crystal & space group & method & B0 [GPa] \\
\hline
CaPd4Ga6 & P-6m2 & DFT (PBEsol) & 113 \\
Ti2ZrNi4Si4 & Immm & DFT (r2SCAN) & 186 \\
CsRu2P2 & I4/mmm & SevenNet-0 (machine-learned potential) & 50 \\
CuAgAl2S2Te2 & P1 & WC & 66 \\
C₂In₂VZr₃ & P3m1 & DFT (PBEsol) & 133 \\
Bi₄Sb₂SeTe₈ & Cm & SevenNet-0+D3(BJ) (machine-learned potential) & 40 \\
BaPdSiGe2 & I4mm & DFT (PBEsol) & 84 \\
MgAs3P & Pc & PET-OMat-S (machine-learned potential) & 45 \\